* monoclinic ZrO2, Ta_{Zr}–V_{O}: HSE06 ε(3+/2+) − Ev 3.41 eV, Ec − ε(3+/2+) 1.80 eV, ε(2+/+) − Ev 3.61 eV, Ec − ε(2+/+) 1.59 eV, ε(+/0) − Ev 4.36 eV, Ec − ε(+/0) 0.85 eV
* Cu3VSe4 (P-43m), interstitial V: r²SCAN with HSE06 band edges (remark: further charges may be stable) ε(2+/+) − Ev 0.52 eV, Ec − ε(2+/+) 1.21 eV, ε(+/0) − Ev 0.99 eV, Ec − ε(+/0) 0.74 eV, ε(0/−) − Ev 1.32 eV, Ec − ε(0/−) 0.42 eV
* Hf3N4 (C2/m, No. 12), P_{N}, 4i site at (0.38, 0, 0.11): r²SCAN with HSE06 band edges (remark: further charges may be stable) ε(4+/0) − Ev 1.20 eV, Ec − ε(4+/0) 0.68 eV
* ferroelectric orthorhombic HfO2, K_{Hf}: HSE06 ε(−/3−) − Ev 1.71 eV, Ec − ε(−/3−) 4.38 eV
* CsNaTe (P4/nmm, No. 129), Ba_{Cs}: HSE06 ε(+/0) − Ev 2.84 eV, Ec − ε(+/0) 0.06 eV
* tetragonal perovskite BaTiO3, S_{O}, 1b position, fractional coordinates 0.5, 0.5, 0.04: DD-RSH-CAM (remark: By its imaginary polar vibration the perfect crystal would distort at 0 K, and these numbers are for the undistorted form) ε(2+/0) − Ev 1.91 eV, Ec − ε(2+/0) 2.43 eV
* beta-SrAl2O4 (P63, No. 173), Cl_{O}, Wyckoff 6c, x = 0.21, y = 0.42, z = 0.82: DD-RSH-CAM ε(+/−) − Ev 6.59 eV, Ec − ε(+/−) 1.60 eV
* SnTe3O8 (Ia-3, No. 206), Sn_{Te}: HSE06 (remark: further charges may be stable) ε(0/−) − Ev 2.55 eV, Ec − ε(0/−) 2.10 eV, ε(−/2−) − Ev 2.87 eV, Ec − ε(−/2−) 1.78 eV
* MgCN2 (P63/mmc), O on N's site: HSE06 ε(+/0) − Ev 3.17 eV, Ec − ε(+/0) 1.80 eV, ε(0/−) − Ev 3.38 eV, Ec − ε(0/−) 1.59 eV
* Bi(HSeO3)(SeO3) (Cc, No. 9), H_{i}: HSE06 ε(+/−) − Ev 3.01 eV, Ec − ε(+/−) 1.87 eV
* HfZrO4 (Cmmm, No. 65), In_{Zr}: DD-RSH-CAM (remark: further charges may be stable) ε(+/0) − Ev 0.77 eV, Ec − ε(+/0) 5.68 eV, ε(0/−) − Ev 1.41 eV, Ec − ε(0/−) 5.04 eV
* alpha-Ga4GeO8, Cr_{Ga}, 4i site at (0.24, 0, 0.64): r²SCAN with HSE06 band edges (remark: further charges may be stable) ε(+/0) − Ev 1.64 eV, Ec − ε(+/0) 2.61 eV